First-principles data

CH4 on clean monoclinic ZrO2(001) (coverage 0.93 per nm², intact) was studied in rev-vdW-DF2//r²SCAN+rVV10 (remark: the surface is metastable, as it has a lower form), where its E_slab+ads − E_slab − E_ads,free equals -0.17 eV.